Computed values

Q: What does r2SCAN+SOC give for orthorhombic BaCaAg₂Sn₂ in Imm2?
A: The cell volume per atom is 27.6 A^3/atom.

Task: estimate the DFT-r2SCAN result for tetragonal ScPdAg in I4mm.
Answer: bulk resistivity at room temperature 15.2 micro-ohm cm

Task: estimate the DFT-r2SCAN result for MoPd3 in P63/mmc.
Answer: N(E) within ~0.2 eV of E_F 0.846 states/eV per atom

Q: What does sX-LDA give for cubic Li₃As in Pm3̄n (in the Li₃P lattice)?
A: The theoretical lowest direct band-gap energy E_dir is 1.138 eV.